a single N-for-O substitution in a low-density model of amorphous InGaZnO4 at 5.53 g/cm³ (O site, original bond lengths Ga–O 1.86 Å, Zn–O 1.94 Å, In–O 2.32 and 2.40 Å, E_F at the CBM, referenced to ½N2 and ½O2) was studied in DD-PBE0 (remark: a learned potential made the glass; not checked against measurements, and a related check on crystals missed; one site in one model), where its formation energy (charge +1) equals 6.54 eV and its formation energy (charge -1) equals 3.45 eV.
Within CCSD(T) with measured sublimation enthalpies, the reaction Ru(acac)2(CO)2(g) + 6 Zn(C2H5)2(g) → Ru(s) + 6 Zn(g) + 15 C2H4(g) + 6 CO(g) + 7 H2(g) (acac: acetylacetonate) is found to have a reaction enthalpy at 298 K of 18.81 eV.
CH2CHC(O)CHCCHC adsorbed on the Rh(111) surface was studied in rev-vdW-DF2, where its shortest bond from adsorbate C to surface Rh equals 1.94 Å, its shortest bond from adsorbate O to surface Rh equals 2.04 Å, its longest C-C bond length within the adsorbate equals 1.47 Å and its C-O bond length within the adsorbate equals 1.31 Å.
Within CCSD(T)//PBE0-D3(BJ), the gas-phase reaction SiH3(OPh) → SiH2 + phenol (remark: not checked against measurements) is found to have a reaction enthalpy at 298 K of 308.8 kJ/mol.
an isolated H⁰–Sb⁰ atom pair (most stable electronic state found, E = 0 for the dissociated atoms) was studied in scalar-relativistic MP2 (remark: not checked against measurements), where its interaction energy (0.05 Å apart) equals 9520.7 eV, its interaction energy (0.07 Å apart) equals 5943.2 eV, its interaction energy (0.1 Å apart) equals 3451.1 eV, its interaction energy (0.125 Å apart) equals 2385.9 eV, its interaction energy (0.15 Å apart) equals 1740.1 eV and its interaction energy (0.2 Å apart) equals 1037.7 eV.
Within r²SCAN+rVV10, Mg/Hf co-substituted wurtzite AlN with cation-site fractions of 16.7% Mg and 16.7% Hf (no applied stress, one quasirandom Al32Mg8Hf8N48 supercell, single-domain homogeneous reversal by way of the h-BN-type structure) is found to have a volume per cation site (at the transition state) of 21.77 Å³, a c/a ratio (at the transition state) of 1.300 and a computed band gap (at the transition state) of 1.58 eV.
Within rev-vdW-DF2//r²SCAN+rVV10, AlN(10-10), with one OH on each top Al and one H on each top N, after adsorbing 6.5 HCl per nm² (periodic surface cell, 0.93 nm² in area) (remark: a rebuilt layer, which a real surface needn't reach; the starting surface has a lower form) is found to have a shift of the vacuum level from the unmodified surface (against the potential deep in the slab) of 0.68 eV.
a coherent rutile TiO2/HfO2 multilayer with periodic (001) stacking (7 and 1 cation planes in turn, stress-free, space group Pmna, the ideal rutile cell's axes a ≤ b) was studied in PBEsol on r²SCAN+rVV10 geometries (remark: not checked against measurements), where its mean Born effective charge of Ti along a equals 6.03 e, its mean Born effective charge of Ti along b equals 6.03 e, its mean Born effective charge of Ti along c equals 7.26 e, its mean Born effective charge of Hf along a equals 5.79 e, its mean Born effective charge of Hf along b equals 5.79 e and its mean Born effective charge of Hf along c equals 7.59 e.
Within CCSD(T) with measured sublimation enthalpies, the reaction MoO2Cl2(g) + 2/9 (CH3)3CNH2(g) → Mo(s) + 8/9 CO2(g) + 1/9 N2(g) + 2 HCl(g) + 2/9 H2O(g) is found to have a reaction enthalpy at 298 K of 0.48 eV.
CHCHC adsorbed on Al-terminated Al3Ta(110) was studied in r²SCAN+rVV10//rev-vdW-DF2 (remark: the same calculation in rev-vdW-DF2 missed its lab check), where its formation energy (against CH4(g) and H2(g)) equals 4.31 eV.
lone Al atom on a substrate-free pristine 1H-WS2 single layer was studied in rev-vdW-DF2 on r²SCAN+rVV10 geometries (remark: not checked against measurements), where its barrier to pass through the sheet from where it lands equals 4.56 eV.
The reaction Si-O + HCl → Si-Cl + H-O of one molecule with one Si-O bond in amorphous phase of SiO2 (transition state for attack on a representative 1.61 Å Si–O bond, attacked Si coordinated by 4 O, leaving O by 2 Si at 158° to that bond) was studied in r²SCAN+rVV10 (remark: a learned potential made the glass), where its distance from the attacked Si to the leaving O equals 1.94 Å, its distance from the attacked Si to the molecule's Cl equals 2.23 Å, its distance from the molecule's Cl to the transferred H equals 2.03 Å and its distance from the leaving O to the transferred H equals 0.99 Å.